Simulation summary

Ga2GeS (I-42d), temperature: 900, bands: hse06, carriers: holes, doping: 19
functional: AMSET without the carriers' screening of phonons (r2SCAN's bands fitted to HSE06's, with spin-orbit coupling)
Seebeck coefficient with 10¹⁹ holes per cm³ at 900 K by AMSET: 576 μV/K
peak power factor with holes at 900 K by AMSET: 48.2 μW/(cm K²)
peak power factor with holes at 900 K by AMSET along the best axis: 53.3 μW/(cm K²)
ratio of the best axis's peak power factor with holes at 900 K by AMSET to the worst axis's at that doping: 1.2
peak figure of merit with holes at 900 K for an assumed lattice: 1.99

Y3AgCuAuTe6 (P3), temperature: 900, bands: hse06, carriers: holes, doping: 19
functional: AMSET without the carriers' screening of phonons (r2SCAN's bands fitted to HSE06's, with spin-orbit coupling)
Seebeck coefficient with 10¹⁹ holes per cm³ at 900 K by AMSET: 386 μV/K
peak power factor with holes at 900 K by AMSET: 13.8 μW/(cm K²)
peak power factor with holes at 900 K by AMSET along the best axis: 14.4 μW/(cm K²)
ratio of the best axis's peak power factor with holes at 900 K by AMSET to the worst axis's at that doping: 1.1
peak figure of merit with holes at 900 K for an assumed lattice: 0.74

Si2TeS (P21), temperature: 900, bands: hse06, carriers: holes, doping: 19
functional: AMSET without the carriers' screening of phonons (r2SCAN's bands fitted to HSE06's, with spin-orbit coupling)
Seebeck coefficient with 10¹⁹ holes per cm³ at 900 K by AMSET: 520 μV/K
peak power factor with holes at 900 K by AMSET: 19.7 μW/(cm K²)
peak power factor with holes at 900 K by AMSET along the best axis: 53.2 μW/(cm K²)
ratio of the best axis's peak power factor with holes at 900 K by AMSET to the worst axis's at that doping: 169.4
peak figure of merit with holes at 900 K for an assumed lattice: 1.11

PaCoPb (F-43m), temperature: 900, bands: hse06, carriers: holes, doping: 19
functional: AMSET without the carriers' screening of phonons (r2SCAN's bands fitted to HSE06's, with spin-orbit coupling)
Seebeck coefficient with 10¹⁹ holes per cm³ at 900 K by AMSET: 378 μV/K
peak power factor with holes at 900 K by AMSET: 55.3 μW/(cm K²)
peak power factor with holes at 900 K by AMSET along the best axis: 55.3 μW/(cm K²)
ratio of the best axis's peak power factor with holes at 900 K by AMSET to the worst axis's at that doping: 1.0
peak figure of merit with holes at 900 K for an assumed lattice: 1.90

Bi2TeS2 (R3m), temperature: 900, bands: hse06, carriers: holes, doping: 19
functional: AMSET without the carriers' screening of phonons (r2SCAN's bands fitted to HSE06's, with spin-orbit coupling)
Seebeck coefficient with 10¹⁹ holes per cm³ at 900 K by AMSET: 29 μV/K
peak power factor with holes at 900 K by AMSET: 14.2 μW/(cm K²)
peak power factor with holes at 900 K by AMSET along the best axis: 15.9 μW/(cm K²)
ratio of the best axis's peak power factor with holes at 900 K by AMSET to the worst axis's at that doping: 1.4
peak figure of merit with holes at 900 K for an assumed lattice: 0.68

Cu2MgGeTe4 (I-42m), temperature: 900, bands: hse06, carriers: holes, doping: 19
functional: AMSET without the carriers' screening of phonons (r2SCAN's bands fitted to HSE06's, with spin-orbit coupling)
Seebeck coefficient with 10¹⁹ holes per cm³ at 900 K by AMSET: 414 μV/K
peak power factor with holes at 900 K by AMSET: 45.4 μW/(cm K²)
peak power factor with holes at 900 K by AMSET along the best axis: 47.6 μW/(cm K²)
ratio of the best axis's peak power factor with holes at 900 K by AMSET to the worst axis's at that doping: 1.2
peak figure of merit with holes at 900 K for an assumed lattice: 1.83

Ag2CdGeS4 (I-42m), temperature: 900, bands: hse06, carriers: holes, doping: 19
functional: AMSET without the carriers' screening of phonons (r2SCAN's bands fitted to HSE06's, with spin-orbit coupling)
Seebeck coefficient with 10¹⁹ holes per cm³ at 900 K by AMSET: 561 μV/K
peak power factor with holes at 900 K by AMSET: 11.4 μW/(cm K²)
peak power factor with holes at 900 K by AMSET along the best axis: 12.9 μW/(cm K²)
ratio of the best axis's peak power factor with holes at 900 K by AMSET to the worst axis's at that doping: 1.5
peak figure of merit with holes at 900 K for an assumed lattice: 0.71